Computed values

| Crystal | Symmetry | Functional | Remark | top zone-centre optical mode [1/cm] |
|---|---|---|---|---|
| CrRbS₂O₈ | No. 147 | DFT-PBEsol | without LO-TO splitting | 1216 |
| Er₂CCl₂ | No. 164 | MACE-MPA-0+D3(BJ) (machine-learned potential) | without LO-TO splitting | 446 |